Calculated properties

r2SCAN predicts that NbTaGe (#62) has a computed band gap with spin-orbit coupling of 0.00 eV. r²SCAN+U predicts that HfCoSr2O6 (#123) has a computed band gap with spin-orbit coupling of 0.00 eV. r2SCAN predicts that WTa2 (#139) has a computed band gap with spin-orbit coupling of 0.00 eV. HSE06 gives BiY4N3 (#194) a computed band gap with spin-orbit coupling of 0.00 eV. r2SCAN predicts that InHf (#123) has a computed band gap with spin-orbit coupling of 0.00 eV. HSE06 gives Au3Pd4YO12 (#204) a computed band gap with spin-orbit coupling of 0.00 eV. r²SCAN+rVV10 gives ZrY2Sb3 (#139) a computed band gap with spin-orbit coupling of 0.00 eV. r2SCAN gives ZnPt6Ba2Ge (#12) a computed band gap with spin-orbit coupling of 0.00 eV. r2SCAN predicts that Be5Ir6Si (#71) has a computed band gap with spin-orbit coupling of 0.00 eV. r²SCAN+rVV10 gives SnAuAgSe4 (#74) a computed band gap with spin-orbit coupling of 0.00 eV. r2SCAN predicts that Al2InAu4La (#166) has a computed band gap with spin-orbit coupling of 0.00 eV. HSE06 predicts that Au6CuSb (#123) has a computed band gap with spin-orbit coupling of 0.00 eV.